hybrid DFT (HSE06) gives Ag_Ir in CuAu-type NbIr (1 in 16) a DOS within ~0.4 eV of EF of 0.578 states/eV per atom. DFT (r2SCAN) predicts that a 2D form of trigonal Si₂Te₃ (P3̄1m) (1 layer) has a DOS within ~0.2 eV of EF of 0.428 states/eV per atom. DFT (LDA) predicts that a (100)-oriented surface of orthorhombic Mg₃Ir₂Cu (Cmmm) (8.6 Å film) has a DOS within ~0.2 eV of EF of 0.426 states/eV per atom. PET-OMat-S (machine-learned potential) predicts that a (110)-oriented surface of tetragonal TiTa₂NbC₄ (P4/mmm) (8.8 Å film) has a specific surface energy of 1.2 J/m2.